Simulation summary

Task: estimate the ωB97M-V//ωB97X-D3(BJ) result for bond cleavage in gaseous HfCl₂(NH₂)⁻ yielding HfCl(NH₂)⁻ and a neutral Cl atom (remark: not checked against measurements).
Answer: dissociation energy at 0 K 5.43 eV

Task: estimate the ωB97M-V//ωB97X-D3(BJ) result for the gas-phase dissociation allyl⁺ → CH2=C=CH2 + H⁺ (parent molecule: allyl radical) (remark: not checked against measurements).
Answer: dissociation energy at 0 K 7.82 eV